With HSE06+D3, we obtain for rhombohedral SrAl2Bi2 [R-3m, rhombohedral] a magnetization M of 0.00 Bohr magnetons per atom.
Calculations on trigonal Ni2SiO6 [P-31m, trigonal] with r2SCAN meta-GGA yield a magnetization M of 0.00 Bohr magnetons per atom.
Calculations on tetragonal Mg4WO5 [I4/m, tetragonal] with r²SCAN+U yield a magnetization M of 0.00 Bohr magnetons per atom.
With r²SCAN+rVV10, we obtain for Pb2PoTe [P4/mmm] a magnetization M of 0.00 Bohr magnetons per atom.
With DFT (PBEsol), we obtain for hexagonal Be9O6N2 [P63/mmc, hexagonal] a magnetization M of 0.00 Bohr magnetons per atom.
Calculations on PrAs [Fm-3m] with r²SCAN+rVV10 (remark: 4f moments left out) yield a magnetization M of 0.00 Bohr magnetons per atom.
With r²SCAN+rVV10, we obtain for tetragonal Mg2Ti6Zn [I4/mmm, tetragonal] a magnetization M of 0.06 Bohr magnetons per atom.
Calculations on orthorhombic calcium metatantalate [Pbcn, orthorhombic] with r2SCAN meta-GGA yield a magnetization M of 0.00 Bohr magnetons per atom.